DFT results

Calculations on SrNiSnGe2 in I4mm with PET-OMat-S (machine-learned potential) yield a modulus of rigidity (Hill average) of 29.05 GPa, a VRH-averaged elastic modulus E of 76.05 GPa, a C11 of 98.52 GPa, a C12 of 53.90 GPa, a C13 of 45.11 GPa and a C33 of 111.5 GPa. Calculations on Sr2Y2Ag2SeSTe4 in Amm2 with DFT-r2SCAN yield a volume of 28.6 A^3/atom.